Calculated properties

When a free-standing (111) film of 6 cation layers cut from polar orthorhombic (Pca21) HfO2 (polar axis c, 1×2 cell, with 2 × (OH⁻ added on the positive face and H⁺ added on the negative face), doped with 1 Si for Hf per 90 Å² cell, dopants in the middle layers) is calculated with r2SCAN on r2SCAN+rVV10 geometries (remark: not checked against measurements; sensitive to the arrangement of H; its sign can depend on which middle layer the dopants took), the E_vac offset change vs. undoped film (P+ face minus P− face) is -0.11 eV.
We ran r2SCAN+rVV10 on a free-standing (-111) film of 6 cation layers cut from monoclinic (P21/c) Hf0.5Zr0.5O2 (Hf and Zr in alternate planes, with 2 H2O taken up on each face, doped with 1 Si for Hf per 44 Å² cell, dopants in the outermost cation layer at the face with the higher vacuum level before doping) (remark: not checked against measurements; includes a lasting rearrangement of the host; sensitive to the arrangement of H) and found that its change in vacuum level difference upon doping (initially higher-E_vac face minus initially lower-E_vac face) is -0.30 eV.
When a vacuum-separated ZrO2 (101) slab containing 6 cation planes and constructed from the tetragonal structure (space group P42/nmc) (indexed on a 3.6 × 3.6 × 5.2 Å cell, with 2 H2O taken up on each face, doped with 1 Al for Zr and 1 interstitial H per 45 Å² cell, dopants in the outermost cation layer) is calculated with r2SCAN+rVV10 (remark: not checked against measurements; sensitive to the arrangement of H), the doping-induced shift of the dopant-side vacuum level relative to the far-side vacuum level is 0.29 eV.
When a free-standing (111) film of 6 cation layers cut from polar orthorhombic (Pca21) Hf0.5Zr0.5O2 (polar axis c, Hf and Zr in alternate planes, with 1 × (OH⁻ added on the positive face and H⁺ added on the negative face), doped with 1 Ge for Hf per 45 Å² cell, dopants in the middle layers) is calculated with r2SCAN+rVV10 (remark: not checked against measurements; sensitive to the arrangement of H; its sign can depend on which middle layer the dopants took), the E_vac offset change vs. undoped film (P+ face minus P− face) is 0.27 eV.